Calculated properties

Formula  Symmetry  Case  Theory  Result
Hf₂CrSi₂  P4/mbm  -  HISS  average DOS within approximately ±0.4 eV of the Fermi level 0.274 states/eV per atom
Mg₂PdAu₈ (110) surface  C2/m  11.6 Å thick layer  r2SCAN  surface formation energy 1.2 J/m2
TaMn₄Al₃  P4/mmm  -  MACE-MPA-0 (machine-learned potential)  minimum optical phonon frequency ω_min at the Γ point (imaginary modes negative) 92.05 cm⁻¹
InAl₄AsPSb₃  Cm  -  HSE06  formation energy per atom -0.4 eV atom⁻¹
RhCu₃Al₆  P3m1  substitutional Sn on the Al site (Sn_Al) (site 1 of 6), 1 out of 18  OFR2  average DOS within approximately ±0.4 eV of the Fermi level 0.216 states/eV per atom
RhAgTe₄ (100) surface  P2/m  15.4 Å thick layer  MVS  average DOS within approximately ±0.2 eV of the Fermi level 0.284 states/eV per atom
SrHOI  C2/m  -  SevenNet-l3i5+D3(BJ) (machine-learned potential)  formation energy per atom -2.0 eV atom⁻¹
Pd₄CuSn  C2/m  neutral Cu-site vacancy (V_Cu), simulation box of 36 atoms  PBEsol  average DOS within approximately ±0.4 eV of the Fermi level 0.506 states/eV per atom